When Fe_2 adsorbed on F-covered α-cristobalite SiO2(101) (4.9 F/nm²) (energetically preferred 3D or upright adsorption geometry) is calculated with r2SCAN+rVV10 (remark: the heaped form may be barely stable, or a saddle), the r_min(Fe-Fe) within the cluster is 2.24 Å, the min. distance to a surface fluorine atom is 3.33 Å, the net Bader charge of the cluster is 0.08 e, the ms of the cluster (Hirshfeld, net) is 7.8 Bohr magnetons and the cluster–support adhesion energy, E_adh (gas-phase cluster fixed in the adsorbed geometry as reference, positive for binding) is 0.20 eV.